HSE06@PBE run on wurtzite CdSe(10-10) surface, t_film = 14.9 Å finished: calculated band gap = 1.77 eV [experiment: bulk CdSe (α, P63mc): band gap 1.74 eV (298 K)]
rev-vdW-DF2 run on TiAu2Zn2(001) surface (space group Cmcm), t_film = 4.3 Å finished: calculated band gap = 0.00 eV